An In atom (bonded to 4 O; to 5 O without the defect; 3.29 Å from the defect) at interstitial H (charge +1; as a hydroxyl; nearest metals In at 2.7 Å, In at 2.8 Å, In at 3.1 Å, In at 3.2 Å and In at 3.2 Å) in a-In2O3 was studied in LAK on r2SCAN geometries (remark: such values missed their lab check, which had only other elements; a learned potential made the glass; includes a lasting rearrangement of the glass), where its QCC C_Q for In-115 equals -227 MHz.